| Crystal | Symmetry | Method | Result |
|---|---|---|---|
| MoTe4Zr | No. 187 | DFT-PBE | density of states within about 0.2 eV of the Fermi level 0.327 states/eV per atom |
| D023-ZrGa3 | I4/mmm | DFT (LDA) | density of states within about 0.2 eV of the Fermi level 0.243 states/eV per atom |
| AlCo2Ir | No. 123 | BLYP | density of states within about 0.2 eV of the Fermi level 1.000 states/eV per atom; mean Fermi velocity 2.689 10⁵ m/s; spin polarisation near the Fermi level 3.89 %; largest spin moment on one atom 1.014 μB |
| CuMgO2 | No. 123 | revPBE+D3(BJ) | density of states within about 0.2 eV of the Fermi level 0.178 states/eV per atom; mean Fermi velocity 6.388 10⁵ m/s |